Calculations on the reaction Ru(acac)2(CO)2 → Ru(acac)2(CO)* + CO* (Ru(acac)2(CO)2 = bis(acetylacetonato)dicarbonylruthenium) on bare cobalt(0001) (1.47 nm² periodic slab, gas held at 10 Pa) with transition-state theory on r²SCAN+rVV10 (remark: this method missed its lab check on sticking probabilities; crowded by its periodic images; the adsorbed molecule has a nearly broken bond; with estimated vibrations) yield a log10 of the net rate per site in s⁻¹, ignoring competing reactions (150 °C) of 0.7, a log10 of the net rate per site in s⁻¹, ignoring competing reactions (250 °C) of 3.2, a log10 of the net rate per site in s⁻¹, ignoring competing reactions (350 °C) of 4.0 and a log10 of the net rate per site in s⁻¹, ignoring competing reactions (450 °C) of 4.0. Calculations on the reaction Ru(tmm)(CO)3 → Ru(tmm)(CO)2* + CO* (Ru(tmm)(CO)3 = tricarbonyl(trimethylenemethane)ruthenium) at a full inhibitor layer of benzoic acid (bound by PhCOOH → C7H5O2* + ½ H2; 5.6 per nm²) on bare TiN(100) slab (1.78 nm² periodic slab, gas held at 10 Pa) with transition-state theory on rev-vdW-DF2//r²SCAN+rVV10 (remark: not checked against measurements; a surface atom is drawn up, over an unknown barrier; from a constrained structure, not a true saddle; the final products' energy is unknown; with estimated vibrations) yield a log10 of the net rate per site in s⁻¹, ignoring competing reactions (150 °C) of -82.7, a log10 of the net rate per site in s⁻¹, ignoring competing reactions (250 °C) of -67.4 and a log10 of the net rate per site in s⁻¹, ignoring competing reactions (350 °C) of -56.9. Calculations on the reaction N-H* + Ru(dmpd)2 → N-Ru(dmpd)* + Hdmpd (Ru(dmpd)2 = bis(2,4-dimethylpentadienyl)ruthenium) on amorphous Si$_3$N$_4$ with 4.3 NH$_2$ and 4.3 NH per 100 Å² of surface (1.16 nm² periodic slab, gas held at 10 Pa) with transition-state theory on optB88-vdW//r²SCAN+rVV10 (remark: r2SCAN+rVV10 missed its lab check on sticking probabilities; an upper limit; its edge-sharing tetrahedra may be unusually reactive; one patch of a glass that a learned potential made; the slab has a lower form) yield a log10 of the net rate per site in s⁻¹, ignoring competing reactions (150 °C) of -2.6, a log10 of the net rate per site in s⁻¹, ignoring competing reactions (250 °C) of -2.5 and a log10 of the net rate per site in s⁻¹, ignoring competing reactions (350 °C) of -2.4. With transition-state theory on rev-vdW-DF2//r²SCAN+rVV10, we obtain for the reaction C8H18O3P* + H2 → OctPO3H2 + H* at a full inhibitor layer of octylphosphonic acid (bound by OctPO3H2 + OH* → PC8H18O3* + H2O; 4.1 per nm²) on a-SiO$_2$ with an OH site density of 4.1 sites/nm² (1.45 nm² periodic slab, gas held at 10 Pa) (remark: r2SCAN+rVV10 missed its lab check on layers' densities and losses; one patch of a glass that a learned potential made; the loss may only thin the layer; the reference surface relaxed to a lower form; the slab has a lower form) a log10 of the net rate per site in s⁻¹, ignoring competing reactions (150 °C) of -14.7, a log10 of the net rate per site in s⁻¹, ignoring competing reactions (250 °C) of -11.3, a log10 of the net rate per site in s⁻¹, ignoring competing reactions (350 °C) of -9.0 and a log10 of the net rate per site in s⁻¹, ignoring competing reactions (450 °C) of -7.3. Calculations on the reaction C8H18O3P* + H2 → OctPO3H2 + H* at a full inhibitor layer of octylphosphonic acid (bound by OctPO3H2 → PC8H18O3* + ½ H2; 5.4 per nm²) on bare copper(111) (1.48 nm² periodic slab, gas held at 10 Pa) with transition-state theory on r²SCAN+rVV10 (remark: this method missed its lab check on layers' densities and losses; a higher saddle may lie on the way; other bonds change too) yield a log10 of the net rate per site in s⁻¹, ignoring competing reactions (150 °C) of -8.5, a log10 of the net rate per site in s⁻¹, ignoring competing reactions (250 °C) of -6.2, a log10 of the net rate per site in s⁻¹, ignoring competing reactions (350 °C) of -4.8 and a log10 of the net rate per site in s⁻¹, ignoring competing reactions (450 °C) of -3.8. With transition-state theory on rev-vdW-DF2//r²SCAN+rVV10, we obtain for the reaction Ru(acac)2(CO)2 → Ru(acac)2(CO)* + CO* (Ru(acac)2(CO)2 = bis(acetylacetonato)dicarbonylruthenium) at a full inhibitor layer of bis(dimethylamino)dimethylsilane (bound by SiMe2(NMe2)2 → SiC6H17N2* + ½ H2; 1.9 per nm²), less one molecule per cell, on bare ruthenium(0001) (1.57 nm² periodic slab, gas held at 10 Pa) (remark: not checked against measurements; the product can fall back, so it assumes a further step that takes 1 s; with estimated vibrations) a log10 of the net rate per site in s⁻¹, ignoring competing reactions (150 °C) of 4.1, a log10 of the net rate per site in s⁻¹, ignoring competing reactions (250 °C) of 4.0 and a log10 of the net rate per site in s⁻¹, ignoring competing reactions (350 °C) of 3.8. With transition-state theory on optB88-vdW//r²SCAN+rVV10, we obtain for the reaction HfCl4 → HfCl3* + Cl* at a full inhibitor layer of (dimethylamino)trimethylsilane (bound by SiMe3(NMe2) → SiC3H9* + C2H6N*; 1.2 per nm²), less one molecule per cell, on O-precovered W(110) (θ = 0.5 ML, threefold hollows, 2×1 structure) (1.70 nm² periodic slab, gas held at 10 Pa) (remark: not checked against measurements; the product can fall back, so it assumes a further step that takes 1 s; with estimated vibrations) a log10 of the net rate per site in s⁻¹, ignoring competing reactions (150 °C) of -0.3, a log10 of the net rate per site in s⁻¹, ignoring competing reactions (250 °C) of -0.3 and a log10 of the net rate per site in s⁻¹, ignoring competing reactions (350 °C) of -0.2. With transition-state theory on rev-vdW-DF2//r²SCAN+rVV10, we obtain for the reaction [C6H6N]* + GaCl3 → Cl* + [C6H6N]GaCl2 at a full inhibitor layer of aniline (bound by aniline + OH* → C6H6N* + H2O; 4.2 per nm²) on a-HfO$_2$ with an OH site density of 6.7 sites/nm² (1.19 nm² periodic slab, gas held at 10 Pa) (remark: not checked against measurements; from a constrained structure, not a true saddle; in the adsorbed product the ligand only bridges to the surface; one patch of a glass that a learned potential made; the top may be a constrained point on the way into the layer; with estimated vibrations) a log10 of the net rate per site in s⁻¹, ignoring competing reactions (150 °C) of -2.3, a log10 of the net rate per site in s⁻¹, ignoring competing reactions (250 °C) of -2.0 and a log10 of the net rate per site in s⁻¹, ignoring competing reactions (350 °C) of -1.9. With transition-state theory on ωB97M-V//r²SCAN+rVV10, we obtain for the reaction Mo(CO)6 → Mo(CO)5* + CO at a full inhibitor layer of octylphosphonic acid (bound by OctPO3H2 → OctPO3H2*; 4.5 per nm²), less one molecule per cell, on a-Al$_2$O$_3$ with an OH site density of 7.2 sites/nm² (1.11 nm² periodic slab, gas held at 10 Pa) (remark: not checked against measurements; a higher saddle may lie on the way; an unconfirmed saddle; one patch of a glass that a learned potential made; the reference layer relaxed to a lower form; the separated products may be too high; the slab has a lower form; with estimated vibrations) a log10 of the net rate per site in s⁻¹, ignoring competing reactions (150 °C) of -19.1, a log10 of the net rate per site in s⁻¹, ignoring competing reactions (250 °C) of -15.6 and a log10 of the net rate per site in s⁻¹, ignoring competing reactions (350 °C) of -13.1. Calculations on the reaction Mo(CO)6 → Mo(CO)5* + CO* at a full inhibitor layer of hexafluoroacetylacetone (enol) (bound by Hhfac → C5HO2F6* + ½ H2; 2.6 per nm²), less one molecule per cell, on bare Mo(110) (1.54 nm² cell, gas at 10 Pa) with transition-state theory on r²SCAN+rVV10 (remark: not checked against measurements; from a constrained structure, not a true saddle; the top may be a constrained point on the way into the layer; with estimated vibrations) yield a log10 of the net rate per site in s⁻¹, ignoring competing reactions (350 °C) of 3.1. With transition-state theory on r²SCAN+rVV10, we obtain for the reaction Ru(CO)3(tmm·H)* + H2 → RuH(CO)3(tmm·H)* + H* (with that H on an atom that held the fragment) on amorphous MoO3 with 4.1 OH per nm² (a model of molybdenum's native oxide), carrying the product of O-H* + Ru(tmm)(CO)3 → O-Ru(CO)3(tmm·H)* (1.46 nm² periodic slab, gas held at 10 Pa) (remark: not checked against measurements; a lower path may exist; one patch of a glass that a learned potential made; the path was followed in a higher electronic state; the product can fall back, so it assumes a further step that takes 1 s; with estimated vibrations) a log10 of the net rate per site in s⁻¹, ignoring competing reactions (150 °C) of -18.2, a log10 of the net rate per site in s⁻¹, ignoring competing reactions (250 °C) of -16.8, a log10 of the net rate per site in s⁻¹, ignoring competing reactions (350 °C) of -15.9 and a log10 of the net rate per site in s⁻¹, ignoring competing reactions (450 °C) of -15.3. Calculations on the reaction HfCp2Cl2 → C10H9Cl2Hf* + H* (by C-H scission, with the H going to the surface's N; HfCp2Cl2 = dichlorobis(cyclopentadienyl)hafnium) on uncovered cubic TaN(100) in a distorted form (1.54 nm² periodic slab, gas held at 10 Pa) with transition-state theory on rev-vdW-DF2//r²SCAN+rVV10 (remark: this method missed its lab check on sticking probabilities; a structure isn't fully relaxed; its electronic state is in doubt; the ideal slab's distortion is peculiar to this cell; the product can fall back, so it assumes a further step that takes 1 s; with estimated vibrations) yield a log10 of the net rate per site in s⁻¹, ignoring competing reactions (150 °C) of -3.1, a log10 of the net rate per site in s⁻¹, ignoring competing reactions (250 °C) of -2.5, a log10 of the net rate per site in s⁻¹, ignoring competing reactions (350 °C) of -2.1 and a log10 of the net rate per site in s⁻¹, ignoring competing reactions (450 °C) of -2.0.